Formula & Space group & Functional & E$_f$ [eV per atom] \\
\hline
tetragonal BaGa$_4$Zn$_3$ & P4/mmm & vdW-DF-C09 & -0.28 \\